HSE06 ΔSCF on r²SCAN+rVV10 geometries gives a surface O atom (bonded to Si, and to V of the adsorbate; 0.4 Å below the adsorbate-free surface's top heavy atom) beside the adsorbed product of the step O-H* + VO(OiPr)3 → O-VO(OiPr)2* + iPrOH on α-cristobalite SiO2(101) with 4.9 single silanols per nm² (coverage 0.61 per nm²) (remark: its lab check passed, but had no case like this; the product may have lower forms) an O 1s binding energy (referenced to the vacuum level of the adsorbate-free surface, calibrated to one measured line) of 537.19 eV and a ΔBE(O 1s) vs. the substrate peak of -0.76 eV.
PBEsol ΔSCF on r²SCAN+rVV10 geometries gives an O atom (bonded to C, and to Hf of the surface) of intact adsorbed MeCHO on surface-hydroxylated m-HfO2(-111) (2.3 OH_t and 2.3 OH_br per nm²) (adsorption density 0.76 nm⁻²) (remark: its lab check passed, but had no case like this; a bond of the surface opens) an O 1s binding energy (referenced to the vacuum level of the adsorbate-free surface, calibrated to one measured line) of 535.79 eV and a ΔBE(O 1s) vs. the substrate peak of 0.44 eV.
PBEsol ΔSCF on r²SCAN+rVV10 geometries predicts that a surface O atom (bonded to H, and to Si of the adsorbate; donating an H bond to O; 0.1 Å below the adsorbate-free surface's top heavy atom) beside reacted SiBr4 (split into Br3HOSi (with OH from the slab, with no bond to the surface) and Br (on Al)) on a-Al2O3 (7.2 OH/nm²) (adsorption density 0.90 nm⁻²) (remark: its lab check passed, but had no case like this; one small patch, and a learned potential made the glass; the surface is metastable, as it has a lower form; other products may be lower) has an O 1s binding energy (referenced to the vacuum level of the adsorbate-free surface, calibrated to one measured line) of 537.03 eV and a ΔBE(O 1s) vs. the substrate peak of 0.99 eV.
r²SCAN ΔSCF on r²SCAN+rVV10 geometries gives a surface O atom (bonded to Zn and Ga, and to B of the adsorbate; 0.5 Å below the adsorbate-free surface's top heavy atom) beside intact adsorbed BF3 on a-InGaZnO4 (6.9 OH/nm²) (adsorption density 0.86 nm⁻²) (remark: its lab check passed, but had no case like this; one small patch, and a learned potential made the glass; the surface is metastable, as it has a lower form; partly dissociated, with a bond stretched by over 18%; a bond of the surface opens) an O 1s binding energy (referenced to the vacuum level of the adsorbate-free surface, calibrated to one measured line) of 536.08 eV, a ΔBE(O 1s) vs. the substrate peak of 1.54 eV, a ΔBE_initial(O 1s) vs. substrate peak of 0.30 eV and an O 1s core-level shift from the substrate line (final-state part only) of 1.24 eV.
PBEsol ΔSCF on r²SCAN+rVV10 geometries predicts that an O atom (bonded to S, and to Ru of the surface; one of 2 alike) of intact adsorbed MeSO3H on bare (0001)-oriented ruthenium surface (adsorption density 0.99 nm⁻²) (remark: its lab check passed, but had no case like this; at best metastable, as a reacted form is lower) has an O 1s binding energy (referenced to the Fermi level, calibrated to one measured line) of 532.74 eV.
r²SCAN ΔSCF on r²SCAN+rVV10 geometries gives an O atom (bonded to O, and to Si of the surface; one of 2 alike) of intact adsorbed O2 on bare, unpassivated NiSi(010) (space group No. 62, Pnma setting, b shortest) (adsorption density 0.89 nm⁻²) (remark: its lab check passed, but had no case like this; the thin slab distorts; the surface is metastable, as it has a lower form; at best metastable, as a reacted form is lower) an O 1s binding energy (referenced to the Fermi level, calibrated to one measured line) of 530.87 eV.
HSE06 ΔSCF on r²SCAN+rVV10 geometries predicts that an O atom (bonded to 2 H, and to Si of the surface) of intact adsorbed H2O on clean (100) surface of silicon with p(2×2) ordering of buckled dimers (adsorption density 0.85 nm⁻²) has an O 1s binding energy (referenced to the vacuum level of the adsorbate-free surface, calibrated to one measured line) of 540.00 eV.
r²SCAN ΔSCF on r²SCAN+rVV10 geometries gives a surface O atom (bonded to H and 2 Ir; donating an H bond to F; 0.4 Å above the adsorbate-free surface's top heavy atom) beside reacted HF (split into F (on Ir) and H (on O)) on 0.25 ML O(fcc)/Ir(111)-(2×2) (adsorption density 0.98 nm⁻²) (remark: its lab check passed, but had no case like this; other products may be lower) an O 1s binding energy (referenced to the Fermi level, calibrated to one measured line) of 530.27 eV.